DFT results

formula & symmetry & case & theory & remark & result \\
\hline
NaAlSe2 & I-42d & - & GGA-PBEsol & without LO-TO splitting & highest Γ-point phonon frequency 377 cm-1 \\
Fe$_{2}$Co$_{3}$PdNi$_{2}$ & Cmmm, no. 65 & - & r²SCAN & - & average volume per atom 11.6 A^3/atom \\
Lu$_{4}$CSeS & Imma, no. 74 & - & r²SCAN & - & calculated band gap 0.00 eV \\
Sn3S & Pmm2 & +1% biaxial strain in the (001) plane & r²SCAN & - & longest Sn–X distance (X = first-shell neighbor) 3.105 angstrom; out-of-plane strain ε$_{⊥}$ for the (001) orientation -0.797 % \\
Bi$_{3}$SbSeTe$_{5}$ & Pm, no. 6 & +1% biaxial strain in the (001) plane, other dimensions held & HSE06+D3 & - & calculated minimum vertical band gap 0.592 eV; strain energy E$_{s}$ 2.204 meV/atom; mean in-plane stress σ$_{∥}$ (positive = tensile) 0.849 GPa \\
SrCaCo$_{8}$Sn$_{4}$ & I422, no. 97 & - & GGA-PBEsol & - & heat of formation -0.12 eV per atom \\
PrAgO$_{3}$ & R-3c, no. 167 & - & GGA-PBEsol & - & average volume per atom 13.1 A^3/atom \\
YRu & Pm-3m & - & M11-L & - & calculated band gap 0.00 eV \\
Sr$_{2}$CuO$_{2}$I & R-3m, no. 166 & - & HSE & - & average volume per atom 24.1 A^3/atom \\
SnPt$_{2}$MoTe$_{8}$ & P2/m, no. 10 & - & HSE & - & calculated band gap 0.00 eV \\
CoNi$_{2}$Al & P4/mmm, no. 123 & - & PET-OMat-S (machine-learned potential) & - & average volume per atom 11.3 A^3/atom \\
MgZn7Te8 & I-42m & - & PBE0-1/3 & - & calculated band gap 3.38 eV \\